Simulation summary

Calculations on orthorhombic Ag1 K7 O4 (space group Imm2) with MACE-MPA-0 (machine-learned potential) yield an energy of formation of -1.0 eV/atom.
With PBEsol, we obtain for monoclinic Ba1 Li1 Se3 Y1 (space group P2<sub>1</sub>/m) an energy of formation of -1.8 eV/atom.
Calculations on HfSn4S7Se3 (space group P3m1) with r²SCAN+rVV10 yield an energy of formation of -0.8 eV/atom.
With MACE-MPA-0 (machine-learned potential), we obtain for hexagonal In1 Pt1 Zr1 (space group P-62m) an energy of formation of -0.8 eV/atom.
Calculations on orthorhombic B4 Mn1 V2 (space group Immm) with MACE-MPA-0 (machine-learned potential) yield an energy of formation of -0.6 eV/atom.
With r2SCAN, we obtain for trigonal C2 Ga2 Mn3 Nb1 (space group P3m1) (FM spin arrangement) (remark: doubtful: it includes the strain energy of another functional's geometry) an energy of formation of -0.2 eV/atom.
Calculations on orthorhombic ordered Mg<sub>0.75</sub>Cd<sub>0.25</sub>O (space group Pmmm) with r2SCAN yield an energy of formation of -2.5 eV/atom.
With PBEsol, we obtain for tetragonal Ag1 B1 Ga1 Na1 O4 (space group I-4) an energy of formation of -1.7 eV/atom.
With PET-OMat-S (machine-learned potential), we obtain for tetragonal Fe1 Ga2 Ti2 (space group P4/mbm) an energy of formation of -0.3 eV/atom.
With HSE06, we obtain for triclinic Co1 Fe10 Ni1 (space group P-1) an energy of formation of -0.1 eV/atom.
With r²SCAN-L, we obtain for orthorhombic Fe1 Ni3 (space group Pmmm) an energy of formation of -0.1 eV/atom.
Calculations on Ge3PbC6 (space group R3m) with r²SCAN+rVV10 yield an energy of formation of 0.9 eV/atom.
With PET-MAD-S 1.6 (machine-learned potential), we obtain for ScHfRuIn (space group P4mm) (remark: doubtful: it relaxed to a cell whose proportions differ from the given one's by over 8%) an energy of formation of -0.6 eV/atom.
Calculations on monoclinic Ge2 Li4 O1 S5 (space group Cm) with HSE06 yield an energy of formation of -1.1 eV/atom.
With HSE06, we obtain for triclinic Ba1 O5 Sr1 Y2 (space group P-1) (P-1 ordering, 100% unlike pairs) an energy of formation of -3.3 eV/atom.
With LDA, we obtain for rhombohedral Ni1 Pt3 Te8 (space group R-3m) (remark: doubtful: it includes the strain energy of another functional's geometry) an energy of formation of -0.2 eV/atom.